HSEsol predicts that Zn4Te3S (Pmn21) has a theoretical bandgap energy of 2.3 eV. HSE06 predicts that MnGe2Se4 (#62) has a theoretical smallest direct band-gap energy E_g,dir of 1.62 eV and a theoretical band gap including spin-orbit coupling of 1.46 eV. r2SCAN predicts that Zn2Ge3O8(100) (#212) has an E_surf of 1.2 J/m2. r2SCAN+rVV10 predicts that Ga2S (P-3m1) has a net magnetic moment μ of 0.0 Bohr magnetons per atom. r2SCAN+rVV10 predicts that the (110) surface of PdS2Cl6 (P-1) has an E_surf of 0.2 J/m2. r2SCAN+rVV10 predicts that the (111) surface of Li-Ru-In compound LiRuIn2 (#225) has an E_surf of 1.1 J/m2. HSE06 predicts that chalcopyrite MgSnAs2 has a theoretical smallest direct band-gap energy E_g,dir of 1.25 eV. Boltzmann equation in PET-OMat, on a structure that the potential relaxed and DFT didn't gives TmCuTe2 (thulium copper telluride) (#156) (temperature: 300, grain: 20) an average κ_L at 300 K (MLIP, BTE) of 2.29 W/m-K, a largest eigenvalue of the κ_l tensor at 300 K (MLIP + BTE) of 2.39 W/m-K, a lattice thermal conductivity along the least conductive direction at 300 K (BTE, machine-learned potential) of 2.09 W/m-K, a MLIP-based Boltzmann-transport lattice thermal conductivity anisotropy (highest/lowest direction) at 300 K of 1.15, a directionally averaged lattice thermal conductivity κ_L of the isotopically pure crystal at 300 K from the phonon BTE with an ML potential of 2.30 W/m-K and a MLIP-BTE average phonon linewidth normalized by frequency at 300 K of 3.50 %.